Calculated properties

formula	functional	length of the first reactant's titanium–chlorine bond undergoing reaction [Å]	Mayer bond order (MBO) of the reactive Ti–Cl bond in the first reactant	net charge on the Ti atom in reactant 1 by Hirshfeld partitioning [e]	r(H-O) for the reacting bond of reactant 2 [Å]	Mayer bond order of the second reactant's reacting hydrogen–oxygen bond
TiCl4 + CH3C(O)OH → Ti(CH3C(O)O)Cl3 + HCl (protonolysis, gas phase)	ωB97X-D3(BJ)	2.16	1.20	0.42	0.97	0.95